Within r2SCAN+rVV10, calcium hafnium antimonide (CaHfSb2) (R3m, #160) is found to have an absorption of a small sphere in water (400 to 700 nm) of 15 μm²/μm³ and an absorption of a small sphere in water (700 to 1350 nm) of 6.1 μm²/μm³.